Computed values

1. native cobalt oxide, modelled as wurtzite CoO(0001) with 5.7 bridging OH/nm², reaction O-H* + HfCp2Me2 → O-Hf(C5H5)Me2* + CpH (HfCp2Me2 = bis(cyclopentadienyl)dimethylhafnium), 10 Pa gas pressure, 1.40 nm² cell: transition-state theory on optB88-vdW//r²SCAN+rVV10 (remark: r2SCAN+rVV10 missed its lab check on sticking probabilities; a lower path may exist; this method nearly closes the oxide's gap; with estimated vibrations) log10 of the net rate per site in s⁻¹, ignoring competing reactions (150 °C) -2.4, log10 of the net rate per site in s⁻¹, ignoring competing reactions (250 °C) -2.2, log10 of the net rate per site in s⁻¹, ignoring competing reactions (350 °C) -2.0, log10 of the net rate per site in s⁻¹, ignoring competing reactions (450 °C) -1.9
2. clean CoSi2(111) whose top three atomic planes are Si, Co and Si, in that order, reaction MoCl5 → MoCl4* + Cl* at a full inhibitor layer of (dimethylamino)trimethylsilane (bound by SiMe3(NMe2) → SiC5H14N* + H*; 2.7 per nm²), less one molecule per cell,, 10 Pa gas pressure, 1.10 nm² cell: transition-state theory on optB88-vdW//r²SCAN+rVV10 (remark: not checked against measurements; from a constrained structure, not a true saddle; the adsorbed precursor is ionized, so this holds only at about one per cell; the product can fall back, so it assumes a further step that takes 1 s; with estimated vibrations) log10 of the net rate per site in s⁻¹, ignoring competing reactions (250 °C) 4.1, log10 of the net rate per site in s⁻¹, ignoring competing reactions (400 °C) 2.3, log10 of the net rate per site in s⁻¹, ignoring competing reactions (550 °C) -0.7
3. bare Ge(100), with buckled dimers (p(2×2)), reaction Si3H8 → Si2H5* + SiH3*, 1.28 nm² cell: rev-vdW-DF2//r²SCAN+rVV10 (remark: r2SCAN+rVV10 missed its lab check on barriers; a lower path may exist) activation barrier (from the adsorbed state) 0.88 eV, transition-state energy (relative to the separated reactants) 0.29 eV
4. amorphous HfO2 with 6.7 OH per nm², carrying the product of Mo(CO)6 → Mo(CO)5* + CO, reaction Mo(CO)5* + H2 → Mo(CO)4(H2)* + CO, 1.19 nm² cell, gas at 10 Pa: transition-state theory on optB88-vdW//r²SCAN+rVV10 (remark: not checked against measurements; one patch of a glass that a learned potential made; the ligand could probably leave far faster unaided) Arrhenius activation energy of the reaction from the adsorbed state (250 °C) 1.20 eV, log10 of the rate constant of the reaction from the adsorbed state in s⁻¹ (250 °C) 3.9, log10 of the reverse rate constant in s⁻¹ (250 °C) 12.0, log10 of the reaction probability per collision (250 °C) -9.9
5. clean TiN(100) surface, reaction [C5H9O2]* + Mo(CO)6 → [C5H9O2]Mo(CO)5* + CO at a full inhibitor layer of pivalic acid (bound by tBuCOOH → C5H9O2* + ½ H2; 3.9 per nm²), A = 1.78 nm² per cell: rev-vdW-DF2//r²SCAN+rVV10 (remark: not checked against measurements; from a constrained structure, not a true saddle; the reference layer relaxed to a lower form) transition-state energy (relative to the separated reactants) 5.47 eV
6. amorphous RuO2 film on Ru(0001) bearing 3.8 OH/nm² (model of the native oxide on Ru), tetrakis(dimethylamido)hafnium adsorbed on a full inhibitor layer of 3-hexyne (bound by hexyne → C6H10*; 0.6 per nm²), A = 1.57 nm² per cell: transition-state theory on optB88-vdW//r²SCAN+rVV10 (remark: not checked against measurements; its electronic state is in doubt; one patch of a glass that a learned potential made; with estimated vibrations) Arrhenius activation energy of molecular desorption (250 °C) 2.91 eV, log10 of the rate constant of molecular desorption in s⁻¹ (150 °C) -12.5, log10 of the rate constant of molecular desorption in s⁻¹ (250 °C) -5.8, log10 of the rate constant of molecular desorption in s⁻¹ (350 °C) -1.4
7. clean (110) surface of tungsten, tris(cyclopentadienyl)lanthanum adsorbed on a full inhibitor layer of butanethiol (bound by BuSH → C4H9S* + ½ H2; 6.1 per nm²), less one molecule per cell,, A = 1.48 nm² per cell: r²SCAN+rVV10 (remark: not checked against measurements; the reference layer relaxed to a lower form) molecular adsorption energy (negative if bound) -0.80 eV
8. bare Cu(111), reaction Ru(tmm)(CO)3 → Ru(tmm)(CO)2* + CO* (Ru(tmm)(CO)3 = tricarbonyl(trimethylenemethane)ruthenium) at a full inhibitor layer of butanoic acid (bound by nPrCOOH → C4H7O2* + ½ H2; 6.1 per nm²), 1.48 nm² cell, gas at 10 Pa: transition-state theory on rev-vdW-DF2//r²SCAN+rVV10 (remark: not checked against measurements; a higher saddle may lie on the way; a surface atom is drawn up, over an unknown barrier; an unconfirmed saddle; the inhibitors move aside, over an unknown barrier; with estimated vibrations) log10 of the rate constant of the reaction from the adsorbed state in s⁻¹ (250 °C) -14.9
9. Si(100)-(2×1):OH,H (one pair per dimer, OH confined to one side of the dimer row), HfCl4 adsorbed on a full inhibitor layer of (dimethylamino)trimethylsilane (bound by SiMe3(NMe2) + H* → SiC3H9* + C2H7N; 3.4 per nm²), A = 1.18 nm² per cell: r²SCAN+rVV10 (remark: not checked against measurements) molecular adsorption energy (negative if bound) -0.30 eV
10. hydrogen-terminated silicon (100) (2×1, one hydrogen per dimer atom) compared to amorphous SiO2 with 4.1 OH groups per square nanometer, initial uptake of bis(acetylacetonato)dicarbonylruthenium with no inhibitor, precursor pressure of 10 Pa: transition-state theory on rev-vdW-DF2//r²SCAN+rVV10 (no better than guessing on published processes) (remark: this method missed its lab check on sticking probabilities; first steps on ideal surfaces, not a film's selectivity; one patch of a glass that a learned potential made; the slab has a lower form; this approach missed its lab check on selectivity; uptake on H-terminated Si may be too low; uptake on SiO2 is rough) log10 of the uptake rate on H-terminated Si over that on SiO2 (250 °C) -4.1, log10 of the uptake rate on H-terminated Si over that on SiO2 (350 °C) -4.0
11. hydroxylated hexagonal La2O3(0001), with 10.0 OH per nm², reaction O-H* + HfCl4 → O-HfCl3* + HCl at a full inhibitor layer of aniline (bound by aniline + OH* → C6H6N* + H2O; 3.3 per nm²), less one molecule per cell,, 1.20 nm² cell: HSE06-D3(BJ)//r²SCAN+rVV10 (remark: not checked against measurements; the slab has a lower form; the surface has many forms, and lower ones may exist) reaction energy (from the separated reactants to the separated products) -1.74 eV
12. SiOCH, modeled as methylated amorphous SiO2 with 2.8 Si-CH3 and 1.4 OH per nm², hydridodimethylaluminium adsorbed on a full inhibitor layer of (dimethylamino)trimethylsilane (bound by SiMe3(NMe2) + H* → SiC3H9* + C2H7N; 0.7 per nm²), 10 Pa gas pressure, 1.45 nm² cell: transition-state theory on optB88-vdW//r²SCAN+rVV10 (remark: not checked against measurements; one patch of a glass that a learned potential made; the slab may have a lower form; with estimated vibrations) log10 of the equilibrium fractional coverage by the intact molecule, ignoring reactions (250 °C) -6.2
13. amorphous Si2N2O substrate exposing 1.7 NH2, 3.4 OH and 3.4 NH sites per square nanometer, reaction O-H* + Mo(PhEt)2 → O-Mo(PhEt)(PhEt·H)* (Mo(PhEt)2 = bis(ethylbenzene)molybdenum), A = 1.18 nm² per cell: r²SCAN+rVV10 (remark: not checked against measurements; its edge-sharing tetrahedra may be unusually reactive; one patch of a glass that a learned potential made; the slab has a lower form) reaction energy (from the separated reactants to the adsorbed products) -0.21 eV
14. bare Ru(0001), reaction Co(CO)3(NO) → Co(CO)3* + NO* at a full inhibitor layer of (dimethylamino)trimethylsilane (bound by SiMe3(NMe2) → SiC5H14N* + ½ H2; 1.9 per nm²), 1.57 nm² cell, gas at 10 Pa: transition-state theory on rev-vdW-DF2//r²SCAN+rVV10 (remark: not checked against measurements; from a constrained structure, not a true saddle; the inhibitors move aside, over an unknown barrier; the rate leaves out the wait in a deeper state, so may be far too fast; the top may be a constrained point on the way into the layer; with estimated vibrations) log10 of the rate constant of the reaction from the adsorbed state in s⁻¹ (250 °C) 3.0
15. amorphous MoO3 surface bearing 4.1 OH groups per square nanometer, a model of the native oxide on Mo metal, reaction Ru(EtCp)2 → C14H17Ru* + H* (by C-H scission; Ru(EtCp)2 = bis(ethylcyclopentadienyl)ruthenium) at a full inhibitor layer of bis(dimethylamino)dimethylsilane (bound by SiMe2(NMe2)2 + H* → SiC4H12N* + C2H7N; 2.0 per nm²), less one molecule per cell,, A = 1.46 nm² per cell: rev-vdW-DF2//r²SCAN+rVV10 (remark: not checked against measurements; one patch of a glass that a learned potential made) reaction energy (from the separated reactants to the adsorbed products) -0.14 eV
16. clean (0001) surface of cobalt, reaction Ru(EtCp)(dmpd) → C14H19Ru* + H* (by C-H scission; Ru(EtCp)(dmpd) = (2,4-dimethylpentadienyl)(ethylcyclopentadienyl)ruthenium), A = 0.84 nm² per cell: optB88-vdW//r²SCAN+rVV10 (remark: r2SCAN+rVV10 missed its lab check on barriers; a lower, reacted state exists; crowded by its periodic images; the saddle may be that of another motion) activation barrier (from the adsorbed state) 0.56 eV
17. amorphous Ta2O5 with 4.7 OH per nm² plus the O-MoOF3* groups left by O-H* + MoOF4 → O-MoOF3* + HF, H2 adsorbed, A = 1.27 nm² per cell: optB88-vdW//r²SCAN+rVV10 (remark: not checked against measurements; one patch of a glass that a learned potential made; the precursor's own reaction is doubtful; the slab has a lower form) molecular adsorption energy (negative if bound) -0.10 eV
18. chlorine-passivated Si0.5Ge0.5(100)-(2×1) surface with a single Cl on every dimer atom, reaction PH2(tBu) → PH(tBu)* + H* (PH2(tBu) = (tert-butyl)phosphine), 10 Pa gas pressure, 1.22 nm² cell: transition-state theory on r²SCAN+rVV10 (remark: this method missed its lab check on sticking probabilities; a lower, reacted state exists; one random arrangement of the alloy; the product can fall back, so it assumes a further step that takes 1 s; with estimated vibrations) log10 of the net rate per site in s⁻¹, ignoring competing reactions (150 °C) -17.1, log10 of the net rate per site in s⁻¹, ignoring competing reactions (250 °C) -16.3, log10 of the net rate per site in s⁻¹, ignoring competing reactions (350 °C) -15.8, log10 of the net rate per site in s⁻¹, ignoring competing reactions (450 °C) -15.4
19. bare tetragonal W2N(001), β-Mo2N-type, HfCl4 adsorbed, A = 1.46 nm² per cell: transition-state theory on optB88-vdW//r²SCAN+rVV10 (remark: not checked against measurements; its electronic state is in doubt; the slab has a lower form) Arrhenius activation energy of molecular desorption (250 °C) 3.85 eV, log10 of the rate constant of molecular desorption in s⁻¹ (150 °C) -27.2, log10 of the rate constant of molecular desorption in s⁻¹ (250 °C) -18.4, log10 of the rate constant of molecular desorption in s⁻¹ (350 °C) -12.5, log10 of the rate constant of molecular desorption in s⁻¹ (450 °C) -8.2
20. amorphous TiO2 with 4.1 OH per nm², carrying the product of O-H* + Ru(chd)(CO)3 → O-Ru(CO)3(chd·H)*, reaction Ru(CO)3(chd·H)* + H2 → RuH(CO)3(chd·H)* + H* (with that H on an atom that held the fragment), A = 1.46 nm² per cell: HSE06-D3(BJ)//r²SCAN+rVV10 (remark: not checked against measurements; one patch of a glass that a learned potential made) reaction energy (from the separated reactants to the adsorbed products) -0.03 eV
21. bare NiSi(010), in the setting Pnma, whose b is the shortest axis, reaction Hf(NEtMe)4 → HfC9H24N3* + C3H8N* (Hf(NEtMe)4 = tetrakis(ethylmethylamido)hafnium), 2.26 nm² cell: rev-vdW-DF2//r²SCAN+rVV10 (remark: r2SCAN+rVV10 missed its lab check on barriers; the slab has a lower form) activation barrier (from the adsorbed state) 0.18 eV, transition-state energy (relative to the separated reactants) -2.36 eV
22. Cu2O(100) with 5.6 bridging OH per nm² (a model of copper's native oxide), carrying the product of O-H* + Ru(dmpd)2 → O-Ru(dmpd)* + Hdmpd, reaction Ru(dmpd)* + H2 → RuH* + Hdmpd, 10 Pa gas pressure, 1.43 nm² cell: transition-state theory on r²SCAN+rVV10 (remark: not checked against measurements; a bond of the adsorbed molecule is much longer than in the gas; a spin crossing wasn't calculated; the precursor's own reaction is doubtful; the reference surface relaxed to a lower form) Arrhenius activation energy of the reaction from the adsorbed state (250 °C) 0.15 eV, log10 of the prefactor of the reaction from the adsorbed state in s⁻¹ (250 °C) 13.3, log10 of the rate constant of the reaction from the adsorbed state in s⁻¹ (250 °C) 11.9, log10 of the forward rate per site in s⁻¹, ignoring the reverse reaction (250 °C) 2.9
23. amorphous Si3N4 with 4.3 NH2 and 4.3 NH per nm², H2O adsorbed on a full inhibitor layer of 2,2,6,6-tetramethyl-3,5-heptanedione (enol) (bound by Hthd + NH2* → C11H19O2* + NH3; 1.7 per nm²), 1.16 nm² cell: rev-vdW-DF2//r²SCAN+rVV10 (remark: r2SCAN+rVV10 missed its lab check on layers' densities and losses; one patch of a glass that a learned potential made; the slab has a lower form) molecular adsorption energy (negative if bound) -0.31 eV
24. 4H-SiC(0001), with one H on each top Si atom, reaction Si-H* + MoF6 → Si-MoF5* + HF, 0.98 nm² cell, gas at 10 Pa: transition-state theory on optB88-vdW//r²SCAN+rVV10 (remark: r2SCAN+rVV10 missed its lab check on sticking probabilities; an electron probably moves on adsorption; its electronic state is in doubt; on the hexagonally stacked one of this polytype's two terraces; with estimated vibrations) log10 of the net rate per site in s⁻¹, ignoring competing reactions (150 °C) -27.1, log10 of the net rate per site in s⁻¹, ignoring competing reactions (250 °C) -21.9, log10 of the net rate per site in s⁻¹, ignoring competing reactions (350 °C) -18.4, log10 of the net rate per site in s⁻¹, ignoring competing reactions (450 °C) -15.8